Calculated properties

MoRh2Co [I4/mmm], (100) surface, 3.8 Å film by LDA (remark: doubtful) -> spin polarisation near the Fermi level -17.25 %